First-principles data

BiAuOS in No. 12 was studied in r2SCAN + SOC (remark: The undoped crystal's own electrons and holes change the coefficient by 10 μV/K or more up to 10²⁰ per cm³ at 300 K, up to 10²⁰ at 600 K and up to 10²⁰ at 900 K, and the second set's often at heavier doping and lower temperature too. Those values hang on the overlap, and on giving electrons and holes the same relaxation time. r2SCAN can close a real gap. HSE06 gives these bands a gap of 0.03 eV), where its undoped Seebeck coefficient (300 K) equals 48 μV/K, its undoped Seebeck coefficient (600 K) equals 51 μV/K and its undoped Seebeck coefficient (900 K) equals 46 μV/K.
KCuO2 in Cmcm was studied in r2SCAN + SOC (remark: The undoped crystal's own electrons and holes change the coefficient by 10 μV/K or more up to 10¹⁸ per cm³ at 900 K, and the second set's often at heavier doping and lower temperature too. Those values hang on the gap, and on giving electrons and holes the same relaxation time. r2SCAN usually makes a gap too narrow. HSE06 gives these bands a gap of 2.97 eV), where its undoped Seebeck coefficient (600 K) equals -389 μV/K and its undoped Seebeck coefficient (900 K) equals -259 μV/K.
Within HSE06 + SOC, ordered SnSe0.2S0.8 in No. 12 is found to have a undoped Seebeck coefficient (third, 300 K) of -41 μV/K, a undoped Seebeck coefficient (third, 600 K) of -27 μV/K and a undoped Seebeck coefficient (third, 900 K) of -17 μV/K.
Within r2SCAN + SOC, ordered Mg0.2Hg0.4Cd0.4Te in No. 119 (remark: The undoped crystal's own electrons and holes change the coefficient by 10 μV/K or more up to 10¹⁸ per cm³ at 600 K and up to 10¹⁹ at 900 K, and the second set's often at heavier doping and lower temperature too. Those values, of which some even have their sign reversed, hang on the gap, and on giving electrons and holes the same relaxation time. r2SCAN usually makes a gap too narrow. HSE06 gives these bands a gap of 0.77 eV) is found to have a undoped Seebeck coefficient (300 K) of -619 μV/K, a undoped Seebeck coefficient (600 K) of -312 μV/K and a undoped Seebeck coefficient (900 K) of -209 μV/K.
Within r2SCAN + SOC, orthorhombic Ag2SO4 in Fddd is found to have a undoped Seebeck coefficient (a, 900 K) of -590 μV/K, a undoped Seebeck coefficient (b, 900 K) of -785 μV/K and a undoped Seebeck coefficient (c, 900 K) of -713 μV/K.
HgCdTeS in R3m was studied in r2SCAN + SOC (remark: The undoped crystal's own electrons and holes change the coefficient by 10 μV/K or more up to 10¹⁹ per cm³ at 300 K, up to 10¹⁹ at 600 K and up to 10²⁰ at 900 K, and the second set's often at heavier doping and lower temperature too. Those values, of which some even have their sign reversed, hang on the gap, and on giving electrons and holes the same relaxation time. r2SCAN can close a real gap. HSE06 gives these bands a gap of 0.04 eV), where its undoped Seebeck coefficient (300 K) equals 16 μV/K, its undoped Seebeck coefficient (600 K) equals -5 μV/K and its undoped Seebeck coefficient (900 K) equals -20 μV/K.
Within HSE06 + SOC, Ba4As2S in No. 122 is found to have a undoped Seebeck coefficient (a, 900 K) of -324 μV/K and a undoped Seebeck coefficient (c, 900 K) of -504 μV/K.
ordered CuGaTe1.5Se0.5 in No. 5 was studied in r2SCAN + SOC (remark: The undoped crystal's own electrons and holes change the coefficient by 10 μV/K or more up to 10¹⁹ per cm³ at 900 K, and the second set's often at heavier doping and lower temperature too. Those values hang on the gap, and on giving electrons and holes the same relaxation time. r2SCAN usually makes a gap too narrow. HSE06 gives these bands a gap of 1.19 eV), where its undoped Seebeck coefficient (300 K) equals -680 μV/K, its undoped Seebeck coefficient (600 K) equals -331 μV/K and its undoped Seebeck coefficient (900 K) equals -213 μV/K.